Computed values

Q: What does r2SCAN give for MgZnCd2Te4 (Cm)?
A: The mean electron mass is 0.12 electron masses.

Q: What does vdW-DF-C09 give for cuprous phosphide (Cu₃P) (No. 182)?
A: The density of states within about 0.2 eV of the Fermi level is 0.409 states/eV per atom.

Task: estimate the r2SCAN result for ordered Cs₀.₅Rb₀.₅VN₂ (No. 216).
Answer: energy of formation -0.96 eV per atom

Task: estimate the r2SCAN result for ordered CuSn₀.₅Ge₀.₅Te₂ (No. 121) (remark: without LO-TO splitting).
Answer: top optical phonon 176 cm⁻¹

Task: estimate the HSE06 result for NaLi₂MoF₆ (No. 148).
Answer: lowest optical phonon at the zone centre (negative if imaginary) 105.9 cm⁻¹

Task: estimate the SevenNet-0 (machine-learned potential) result for HfRh₃ (No. 166).
Answer: highest zone-centre vibration of the computed cell 157.6 cm⁻¹

Q: What does r2SCAN give for ordered BeZnTe₁.₅Se₀.₅ (No. 5)?
A: The hole mass (harmonic mean over directions) is 0.299 m_e, the highest zone-centre vibration of the computed cell is 476.0 cm⁻¹ and the energy of mixing from BeZnTe2 and BeZnSe2 in the I-42d structure is 16.64 meV/atom.

Q: What does PBEsol give for BaMo₂O₄ (No. 74) (remark: without LO-TO splitting)?
A: The top optical phonon is 563 cm⁻¹.

Q: What does HSE06 give for Ti₂NbGa (No. 225) (remark: doubtful: it includes the strain energy of another functional's geometry)?
A: The energy of formation is -0.26 eV per atom.

Q: What does HISS+SOC give for Fr₄ZnAs₂ (No. 166) (at the lattice parameters of Fr₄ZnP₂)?
A: The calculated band gap is 1.05 eV.

Task: estimate the PET-OMat-S (machine-learned potential) result for GaAl2P2Sb (Imm2).
Answer: energy of formation -0.37 eV per atom

Q: What does r2SCAN give for NbPtNi4 (F-43m)?
A: The energy of formation is -0.36 eV per atom.